{"compound": "Ca2RhPd", "space_group": "Fm-3m", "system": "neutral missing calcium atom (VCa), 32 atoms per supercell", "method": "DFT (r2SCAN)", "mean outward shift of the defect site's first shell of neighbours [Å]": 0.011, "largest shift of a host atom [Å]": 0.137}
{"compound": "InGa5As5Sb", "space_group": "Pm", "system": "neutral Ga vacancy (site 2 of 5), 24-atom cell", "method": "DFT (r2SCAN)", "mean outward shift of the defect site's first shell of neighbours [Å]": -0.125, "largest shift of a host atom [Å]": 0.181}
{"compound": "CaY6Se8", "space_group": "Fm-3m", "system": "neutral missing calcium atom (VCa), 60 atoms per supercell", "method": "DFT (r2SCAN)", "mean outward shift of the defect site's first shell of neighbours [Å]": -0.004, "largest shift of a host atom [Å]": 0.070}
{"compound": "Hf6Zr2N", "space_group": "Fm-3m", "system": "neutral missing zirconium atom (VZr), 36 atoms per supercell", "method": "DFT (r2SCAN)", "mean outward shift of the defect site's first shell of neighbours [Å]": 0.029, "largest shift of a host atom [Å]": 0.054}